First-principles data

| Crystal | Theory | Remark | Young–Dupré contact angle [°] |
|---|---|---|---|
| TiN(001)–TiSi2(001) (C54 type) interface | r²SCAN+rVV10 | - | 65 |
| Li(110)–spinel-type MgAl2O4(001) interface | r²SCAN+rVV10 | this method failed its lab check | 55 |